monoclinic HfO2 in P21/c, In on Hf's site next to a vacancy of O, charge -2, spin 1/2, on the O site with 3 Hf at a mean 2.08 Å, about C1 symmetry, nucleus: O with 3 Hf at 2.04 to 2.14 Å, 3.78 Å from the atom with the most spin
functional: r²SCAN on HSE06 geometries
remark: in a test radical the isotropic part was over 25% off the all-electron value
isotropic hyperfine interaction with the oxygen-17 nucleus: -10.1 MHz
anisotropic ¹⁷O hyperfine coupling constant b (A∥ = a + 2b): -1.23 MHz

amorphous SiO2 with 4.1 OH/nm², reaction O-H* + MoO2Br2 → O-MoO2Br* + HBr, 1.45 nm² cell, gas at 10 Pa
functional: transition-state theory on ωB97M-V//r²SCAN+rVV10
remark: r2SCAN+rVV10 missed its lab check on sticking probabilities; one patch of a glass that a learned potential made; the slab has a lower form
Arrhenius activation energy of the surface reaction starting from the adsorbed state at 250 °C: 0.75 eV
log10 of the rate constant from the adsorbed state in s⁻¹ at 250 °C: 5.3
log k_b (base 10, backward reaction, s⁻¹) at 250 °C: 9.0
log10 of the reactive uptake coefficient at 250 °C: -5.2

bare (0001)-oriented ruthenium surface, ordered monolayer of the thiol C11H24S (R-SH → RS* + ½ H2, R = undecyl)
functional: r²SCAN+rVV10 on rev-vdW-DF2 geometries
remark: not checked against measurements; a small difference, which magnifies errors
ΔE_rxn per additional molecule for a coverage change from 3.97 to 4.54 nm⁻² (exothermic if negative): -3.1 eV
ΔE_rxn per additional molecule for a coverage change from 4.54 to 5.29 nm⁻² (exothermic if negative): -2.6 eV

aq. reaction forming SiF(OH)2(OOH) plus Si(OH)4 from H2O2 plus Si(OH)3(OSiF(OH)2), undissociated molecules at 1 mol/L in pure water, no explicit solvent
functional: PBE0-D3(BJ)/SMD//B3LYP-D4
remark: checked against only a few measurements
Δ_rG(25 °C): 33.8 kJ/mol

single Mo atom adsorbed on the bare (001) surface of W2N in the tetragonal β-Mo2N structure, unreacted with the surface
functional: DFT-PBEsol
remark: the same calculation in r2SCAN+rVV10 missed its lab check; rests on an intact structure that is metastable against reacting with the surface; the surface is metastable, as it has a lower form
adsorption energy relative to the isolated gas-phase atom (positive = exothermic): 5.24 eV

CsCl-type RuGa, r2SCAN structure
functional: r²SCAN with spin–orbit coupling + Boltzmann transport with a constant relaxation time
remark: the same calculation in r2SCAN missed its lab check on Hall coefficients for a constant mean free path
ordinary Hall coefficient for ω_cτ ≪ 1 at 295 K (R_H < 0 for electrons): 1.44 ×10⁻¹⁰ m³/C

the reaction Mo((CH3)3CN)2(N(CH3)2)2* → Mo((CH3)3CN)2(N(CH3)2)* + N(CH3)2* on Mo(110) precovered with 4.6 NH per nm², 1.75 nm² cell
functional: harmonic transition-state theory on rev-vdW-DF2
remark: this method missed its lab check on clean surfaces' barriers; may be too fast, as any rise to the separated fragments isn't counted
log10(k_1/s⁻¹), forward step, T = 200 °C: 8.8
log10(k_1/s⁻¹), forward step, T = 300 °C: 9.6
log10(k_1/s⁻¹), forward step, T = 400 °C: 10.1
log10 γ (reaction probability per gas-phase collision with the surface, no blocking by the layer, 300 °C): 0.0

dissociative electron capture by gaseous Rh(CO)3(NO) to form the Rh(CO)2(NO)⁻ anion and neutral CO
functional: B2GP-PLYP-D3(BJ)//ωB97X-D3(BJ)
remark: not checked against measurements; the double hybrid and the other functionals disagree; spin-contaminated
thermochemical threshold at 0 K: 0.03 eV

Al3Sc, B step (close-packed, with a triangular microfacet) on the (111) surface, L12 structure, unreconstructed, one layer high, from the vicinal (221) surface with terraces 8.3 Å wide, second lowest-energy edge termination in PBEsol at midway chemical potentials, whose least coordinated atom is Al with 7 neighbours, with 0.33 fewer Sc atoms per period than the crystal and its terraces would have, for the Sc atom with 11 neighbours within 3.46 Å
functional: DFT-PBEsol
outward relaxation perpendicular to the vicinal surface relative to the bulk-terminated position: -0.03 Å
average bond length change relative to bulk: 0.1 %
centre of gravity of the occupied d states referenced to the Fermi energy: -1.59 eV

amorphous form of InGaZnO4, Zn atom (neighbours O at 1.93, 1.97, 2.05 and 2.11 Å; H at 1.73 Å; nearest metal In at 3.16 Å; 1.73 Å from the defect) at interstitial H (charge 0; as H on metal; nearest metals Zn at 1.7 Å, Zn at 2.7 Å, Zn at 2.8 Å, Ga at 2.9 Å and Zn at 3.0 Å)
functional: HSE06 on r²SCAN geometries
remark: a learned potential made the glass; this form is never the stable one in HSE06
s-channel spin population in the atom's projector augmented-wave sphere: 0.003 electrons
p-orbital spin population in the atom's PAW sphere: 0.013 electrons
d spin density integrated over the atom's PAW sphere: 0.071 electrons

pristine TiN(100), reaction Ru(tmm)(CO)3 → Ru(tmm)(CO)2* + CO* (Ru(tmm)(CO)3 = tricarbonyl(trimethylenemethane)ruthenium) at a full inhibitor layer of butanal (bound by butanal → C4H7O* + ½ H2; 5.6 per nm²), less one molecule per cell,, 1.78 nm² cell, gas at 10 Pa
functional: transition-state theory on r²SCAN+rVV10
remark: not checked against measurements; the product can fall back, so it assumes a further step that takes 1 s; with estimated vibrations
log10 of the site-normalised net rate (s⁻¹) at 150 °C, parallel reactions not considered: -25.0
log10 of the site-normalised net rate (s⁻¹) at 250 °C, parallel reactions not considered: -20.7
log10 of the site-normalised net rate (s⁻¹) at 350 °C, parallel reactions not considered: -18.6

ordered Hf0.5Zr0.5O2 in Pc, H_i, polar orthorhombic phase, Hf and Zr in alternate (001) planes, charge 0, spin 1/2, about C1 symmetry, nucleus: Zr with 7 O at 2.05 to 2.25 Å, 3.53 Å from the atom with the most spin
functional: hybrid DFT (HSE06)
remark: hardly checked against measurements for such a metal; this charge is never the stable one; much of the isotropic part may be the PAW potential's error; the isotropic part is numerically unsure by about 3 MHz; the orbital term is left out, and may be large; the isotropic part lacks core polarization
smallest-magnitude principal value of the ⁹¹Zr hyperfine tensor: -10.4 MHz
intermediate-magnitude principal value of the ⁹¹Zr hyperfine tensor: -12.5 MHz
A(⁹¹Zr) principal value (largest in magnitude): -14.3 MHz

diamond cubic Si in Fd-3m, vacancy of Si next to interstitial F, charge 0, spin 1/2, about Cs symmetry, nucleus: F with 1 Si at 1.64 Å, part of the defect, 2.88 Å from the atom with the most spin
functional: hybrid DFT (HSE06)
remark: in a test radical the isotropic part was over 25% off the all-electron value
principal fluorine-19 hyperfine coupling closest to zero: 110 MHz
middle-magnitude ¹⁹F HFC tensor principal component: 113 MHz
principal value of A(¹⁹F) with the largest magnitude: 165 MHz
core contribution to the ¹⁹F Fermi-contact hyperfine coupling: -10.6 MHz

amorphous In-Ga-Zn-O (In:Ga:Zn = 4:1:1), In atom (bonded to 6 O at 2.07 to 2.30 Å), defect-free, quenched sample 4
functional: HSE06 on r²SCAN geometries
remark: such values missed their lab check, which had only other elements; a learned potential made the glass
¹¹⁵In nuclear quadrupole coupling constant (C_Q): 169 MHz

RuAl in Pm-3m, free-standing (111) nanofilm (thickness 0.78 nm), 9 atomic layers, both faces Al-terminated, with 6.5 O atoms/nm² adsorbed in an ordered layer on the top face, 300 K, current along [1-21]
functional: DFT (r2SCAN)
remark: not checked against measurements
ballistic Landauer conductance per width: 5.57 G₀/nm
ballistic conductance per unit area: 0.557 ×10¹⁵ S/m²
conductance per unit cross section relative to bulk in the ballistic limit: 0.407
σ/σ_bulk in the constant relaxation time approximation with τ = τ_bulk: 0.241
ballistic conductance relative to the clean film along the same crystal direction: 1.11

amorphous In-Zn oxide (In:Zn = 5:1), In atom (neighbours O at 2.07, 2.12, 2.12 and 2.28 Å; H at 1.98 and 2.10 Å; nearest metal Zn at 3.14 Å; 1.98 Å from the defect) at an O vacancy holding two H (charge 0; as two H on metals; the missing O was bonded to 3 In; nearest metals In at 2.0 Å, In at 2.1 Å, In at 2.3 Å, In at 2.8 Å and In at 3.3 Å)
functional: LAK on r²SCAN geometries
remark: such values missed their lab check, which had only other elements; a learned potential made the glass
¹¹⁵In nuclear quadrupole coupling constant (C_Q): 213 MHz
quadrupolar asymmetry: 0.38

amorphous In-Ga-Zn-O (In:Ga:Zn = 4:2:3), O atom (bonded to 3 In and 1 Ga; 2.54 Å from the defect) at an O vacancy holding one H (charge +1; as H on metal; the missing O was bonded to 3 In; nearest metals In at 2.1 Å, In at 2.2 Å, In at 2.4 Å, In at 3.1 Å and In at 3.2 Å)
functional: DFT (r2SCAN)
remark: such values missed their lab check; a learned potential made the glass
¹⁷O quadrupolar coupling constant C_Q: -2.12 MHz
quadrupolar asymmetry: 0.45

amorphous form of Ga2O3, Ga atom (bonded to 5 O; 3.54 Å from the defect) at an O vacancy holding two H (charge 0; as two H on metals; the missing O was bonded to 3 Ga; nearest metals Ga at 1.7 Å, Ga at 1.9 Å, Ga at 2.1 Å, Ga at 2.9 Å and Ga at 3.2 Å)
functional: DFT (r2SCAN)
remark: not checked against measurements; a learned potential made the glass; with the core hole its sign may differ
initial-state contribution to the Ga 1s binding energy shift from the average over Ga atoms in the defect-free film: 0.20 eV
change in the atom's initial-state Ga 1s binding energy on introducing the defect: 0.06 eV

hydroxylated m-ZrO2(-111) surface (4.5 bridging OH/nm²), reaction O-H* + MoO2Cl2 → O-MoOCl2(OH)*, 1.33 nm² cell, gas at 10 Pa
functional: transition-state theory on HSE06-D3(BJ)//r²SCAN+rVV10
remark: r2SCAN+rVV10 missed its lab check on sticking probabilities; includes a rearrangement of the surface; the product can fall back, so it assumes a further step that takes 1 s; with estimated vibrations
log10 of the site-normalised net rate (s⁻¹) at 150 °C, parallel reactions not considered: -1.9
log10 of the site-normalised net rate (s⁻¹) at 250 °C, parallel reactions not considered: -1.0
log10 of the site-normalised net rate (s⁻¹) at 350 °C, parallel reactions not considered: -1.0
log10 of the site-normalised net rate (s⁻¹) at 450 °C, parallel reactions not considered: -1.0

monoclinic ZrO2(010) slab contacted on both sides by TiN(001), with a surplus of 5.5 O atoms nm⁻², Ti atom (bonded to 3 O at 1.78 to 2.32 Å and 2 N at 1.94 to 2.05 Å; 1.7 Å from the defect's centre; 0.8 Å outside the electrode's outer plane) at a Ti vacancy (in the electrode's outer plane) in a stack
functional: r²SCAN ΔSCF
remark: atoms' shifts narrowly missed their lab check; one small model of the interface; includes a wider rearrangement of the stack; atoms move off their sites
XPS binding energy of Ti 2p3/2 with respect to the Fermi level, calibrated to a single experimental line: 456.39 eV
ΔE_B(Ti 2p) relative to the electrode-interior average without the defect: 1.35 eV

amorphous indium-zinc oxide (1:3 In:Zn), Zn atom (bonded to 4 O; 3.56 Å from the defect) at an O vacancy holding two H (charge +2; as one H on metal and a hydroxyl; the missing O was bonded to 3 In and 1 Zn; nearest metals Zn at 2.1 Å, In at 2.1 Å, In at 2.2 Å, In at 2.7 Å and Zn at 2.8 Å)
functional: DFT (r2SCAN)
remark: not checked against measurements; a learned potential made the glass; without the cell's charged background, about 0.2 eV higher per unit of positive charge; with the core hole its sign may differ
initial-state contribution to the Zn 1s binding energy shift from the average over Zn atoms in the defect-free film: 0.14 eV
change in the atom's initial-state Zn 1s binding energy on introducing the defect: 0.04 eV

reaction Ir(EtCp)(chd)* → Ir(chd)* + (EtCp)* on Ir(111), chd: 1,3-cyclohexadiene
functional: RPBE//rev-vdW-DF2
remark: DFT didn't follow the whole path; the saddle is mainly another motion than the bond's breaking; the reactant is unbound in this method, so this means little
transition-state energy relative to the adsorbed reactant: 1.06 eV

Ge(110), with one H on each top Ge atom, etch step (*Ge)(*GeH)GeF2 + HF(g) + H2O(g) → (*Ge)GeF3 + *GeH2 + H2O(g) (HF breaking the Ge-Ge chain bond, with H2O as the proton's relay; once the site has reacted with 1 HF), 1.36 nm² cell
functional: r²SCAN+rVV10
remark: its k-points omit Γ, so the gap may be too wide
vacuum-referenced energy of the slab's lowest unoccupied state after reaction and desorption of any volatile product: -3.73 eV

BaPdGe3 in I4mm, r2SCAN structure
functional: PBEsol + Boltzmann transport with a constant mean free path
remark: the same calculation in r2SCAN missed its lab check; the mean Hall coefficient's sign depends on the scattering that is assumed
ordinary R_H (B ∥ a, B → 0, 295 K): -1.14 ×10⁻¹⁰ m³/C
low-field ordinary R_H (295 K, H ∥ c): 2.42 ×10⁻¹⁰ m³/C
orientationally averaged weak-field ordinary Hall coefficient at 295 K: 0.044 ×10⁻¹⁰ m³/C

HfSi in Pnma, antisite disorder, long-range order parameter 0.75, where 1 is ordered and 0 random
functional: LDA on PBEsol geometries
remark: the lattice partly rebuilt itself on relaxing; a cell changed shape, which a film might not allow
electronic density of states at the Fermi energy, N(E_F): 0.49 states/(eV atom)
ΔE per atom with respect to the ideal crystal: 0.342 eV atom⁻¹

Pt8Al21 in I41/a
functional: r²SCAN+rVV10//rev-vdW-DF2
remark: not checked against measurements
Δ_fG at T = 200 °C within the harmonic approximation: -0.775 eV atom⁻¹
Δ_fG at T = 300 °C within the harmonic approximation: -0.772 eV atom⁻¹
Δ_fG at T = 400 °C within the harmonic approximation: -0.768 eV atom⁻¹

gaseous HfH(NMe2)3, name: tris(dimethylamido)hydridohafnium
functional: ωB97X-D3(BJ)
zero-point vibrational energy: 6.851 eV

Mo3Si in Pm-3n, exchange of a host Mo atom with a neighboring Mo vacancy, 2.44 Å jump with fractional vector 0, 0, 0.5
functional: RPBE + a wind-force scattering model
remark: the same calculation in r2SCAN missed its lab check; the calculated sign isn't robust; its sign is often wrong in transition metals
electron-wind coefficient K = Z*_wind ρ for current along the jump (negative for a push along the electron flow): 36 μΩ cm

wurtzite GaN, P_N, net spin 1 μB at charge +1 and 0 μB at charge 0
functional: DFT (r2SCAN)
remark: one charge would lose its carrier to a band; depends on the cell's size; such energies were too low in their lab check
vertical emission energy for radiative capture of an electron by the defect in charge state +1: 2.23 eV
vertical absorption energy for exciting a valence band electron to the defect at charge +1: 0.14 eV

gaseous LiBr, name: lithium bromide
functional: ωB97M-V//ωB97X-D3(BJ)
Br 4p character of the orbital vacated on vertical ionization: 99 %
r_rms of the orbital vacated on vertical ionisation: 1.3 Å

reaction Al(C2H5)2(acac)* → Al(C2H5)(acac)* + C2H5* on Al/Ir-terminated IrAl(110), acac: acetylacetonate
functional: r²SCAN+rVV10//rev-vdW-DF2
remark: this method puts whole depositions too far uphill; a bond is so stretched that an adsorbate may be little more than its pieces
surface reaction energy ΔE, each adsorbate in its own cell: -0.71 eV

gaseous NiPr2, name: diisopropylaminyl radical
functional: r²SCAN-D4//ωB97X-D3(BJ)
remark: not checked against measurements
ionization energy without geometry relaxation: 8.55 eV
adiabatic ionization energy (rearranged cation): 5.26 eV
EA_vert: 0.38 eV
vertical detachment energy (VDE) of the anion: 0.78 eV